{"compound": "fluorinated monoclinic HfO2(-111), with 18.3 F per nm²", "system": "surface F atom (bonded to Hf, and to Al of the adsorbate; 0.1 Å above the adsorbate-free surface's top heavy atom; one of 2 alike) beside reacted AlHMe2 (split into CH3Al (on F) and CH4 (with no bond to the surface)), coverage 0.76 per nm²", "method": "r2SCAN+rVV10", "remark": "the surface is metastable, as it has a lower form; other products may be lower", "bond length F-Hf [Å]": 2.15, "bond length F-Al (to the adsorbate) [Å]": 1.75}